Simulation summary

When the C-N pair (CO–NO) in α-alumina in R-3c (charge 0, spin 1/2, about C1 symmetry, nucleus: Al with 5 O at 1.87 to 2.00 Å and 1 C at 2.04 Å, 2.04 Å from the atom with the most spin) is calculated with PBEsol on HSE06 geometries (remark: the isotropic part lacks core polarization), the isotropic ²⁷Al HFCC is 41.6 MHz and the b(²⁷Al) = (A_∥ − A_iso)/2 is 5.74 MHz.

When interstitial Al (Al_i) in 2H-aluminum nitride (charge +2, spin 1/2, about C3v symmetry, nucleus: Al with 4 N at 1.83 to 2.21 Å and 1 Al at 2.41 Å, 2.41 Å from the atom with the most spin, mean of 3 alike) is calculated with DD-PBE0 on HSE06 geometries (remark: this charge is never the stable one; the isotropic part lacks core polarization), the isotropic ²⁷Al HFCC is -17.3 MHz and the b(²⁷Al) = (A_∥ − A_iso)/2 is 4.57 MHz.